First-principles data

* NbS2, isolated sheet: r²SCAN+SOC average DOS within approximately ±0.4 eV of the Fermi level 0.514 states/eV per atom
* orthorhombic HgSr2P2 [Cmc2_1]: PBEsol compression modulus 49 GPa
* orthorhombic NiPS [Pca2_1], (010)-oriented surface, 11.0 Å film: HSE12s average DOS within approximately ±0.2 eV of the Fermi level 0.240 states/eV per atom
* monoclinic In3BiSe6 [P2_1/m], (010)-oriented surface, 8.3 Å film: HSE06 calculated minimum vertical band gap 2.449 eV
* trigonal NiPt2Ti3Ge3 [P3m1], (11-20)-oriented surface, 4.1 Å film: HSE06 calculated energy band gap 0.7 eV
* orthorhombic MoNbSiGe3 [Amm2]: revTPSS average DOS within approximately ±0.4 eV of the Fermi level 0.318 states/eV per atom
* Li2SrAsH [Cmcm]: vdW-DF-cx E_f -0.9 eV atom⁻¹
* orthorhombic Al3NiRh2Zr2Hf [Amm2], (010)-oriented surface, 12.1 Å film: r2SCAN average DOS within approximately ±0.2 eV of the Fermi level 0.674 states/eV per atom
* CdSiP2 [I-42d], Se substituting for Si, 1 in 8: HSE06 calculated largest energy gap near the Fermi level 0.890 eV, calculated energy separation between the highest filled and lowest empty states 0.890 eV [observed: undoped CdSiP2 (chalcopyrite, I-42d): band gap = 2.1 eV (300 K)]
* tetragonal Al4Cu2Fe [I4/mmm], substitutional cobalt impurity at the copper site (CoCu), 10% Co: PBEsol average DOS within approximately ±0.4 eV of the Fermi level 0.504 states/eV per atom
* orthorhombic BiSF [Pnma], isolated sheet, 2 layers: HISS+SOC electron affinity (EA) 4.3 eV
* ilmenite SnZnO3, (11-20)-oriented surface, 8.0 Å film: r2SCAN electron affinity (EA) 5.3 eV
* ZnTe [P6422], W substituting for Zn, 1 in 12: r2SCAN total magnetic moment per cell 4 Bohr magnetons, max. atomic spin moment ms 2.713 Bohr magnetons
* rhombohedral WYN3 [R3c], substitutional selenium impurity at the nitrogen site (SeN), 1 in 24: HSE06 calculated largest energy gap near the Fermi level 1.535 eV, calculated energy separation between the highest filled and lowest empty states 0.800 eV, total magnetic moment per cell 1 Bohr magnetons, max. atomic spin moment ms 0.198 Bohr magnetons
* orthorhombic NiCoFe [Pnma], (001)-oriented surface, 7.4 Å film: HISS average DOS within approximately ±0.2 eV of the Fermi level 0.129 states/eV per atom, degree of spin polarisation around EF 53.04 %, max. atomic spin moment ms 3.370 Bohr magnetons
* monoclinic WHf3C4 [C2/m], (010)-oriented surface, 6.4 Å film: r2SCAN WF 3.7 eV
* tetragonal Ga2AgPt3 [P4/mmm], (110)-oriented surface, 8.1 Å film: PBEsol surface formation energy 1.3 J m-2
* FeNi5P [P4/mmm], Ru substituting for Fe, 1 in 4: r²SCAN+rVV10 average DOS within approximately ±0.4 eV of the Fermi level 0.578 states/eV per atom, degree of spin polarisation around EF -22.54 %, total magnetic moment per cell 19.31 Bohr magnetons, max. atomic spin moment ms 3.403 Bohr magnetons
* hexagonal MoW2TaSe8 [P-6m2], neutral selenium vacancy (VSe) (site 2 of 4), 36-atom cell: r2SCAN average DOS within approximately ±0.4 eV of the Fermi level 0.214 states/eV per atom
* rhombohedral Sn4Pt2Rh [R-3m]: mBEEF (remark: doubtful: it includes the strain energy of another functional's geometry) E_f -0.6 eV atom⁻¹
* tetragonal Cu3SrO4 [P4/mmm], neutral copper vacancy (VCu) (site 1 of 2), 32-atom cell, from the pure elements: r2SCAN formation energy 2.1 eV
* orthorhombic AgTl3H4 [Imm2]: EV93 median ħω of optical transitions 3.263 eV
* tetragonal Zn3AuPdNi [I4/mmm]: SG4 calculated energy band gap 0.0 eV
* tetragonal TaTiScO6 [P4_2nm], (100)-oriented surface, 9.4 Å film: LDA+U (remark: doubtful: it includes the strain energy of another functional's geometry) surface formation energy 1.4 J m-2